First-principles data

With DFT (r2SCAN), we obtain for Hg3Zn3Se2S2Te2 (Cm, monoclinic) a mass per unit volume of 6.595 g/cc, an average nearest-neighbor distance ⟨d_NN⟩ of 2.483 Å, a lattice parameter a of 15.58 Å, a b of 4.242 Å, a c-axis lattice parameter of 10.09 Å and an angle between the a and c axes of the conventional cell of 105.6 degrees.
Calculations on Li5NBr2 (Immm) (+3.38% shear strain between [010] and [100]) with hybrid DFT (HSE06) yield a calculated VBM–CBM gap of 3.35 eV.
Calculations on Ti2PtN (R-3m, rhombohedral) with r2SCAN+SOC yield a formation enthalpy of -1.40 eV atom⁻¹.
With r2SCAN+rVV10, we obtain for NiCu2In (P4/mmm, tetragonal) (constrained to the NiCu2Al lattice) a density of electronic states g(E) within roughly 0.2 eV on either side of the Fermi level of 0.402 states/eV per atom, a mean carrier speed at the Fermi energy of 6.837 10⁵ m/s and a maximum spin magnetic moment on a single atom of 0.000 μB.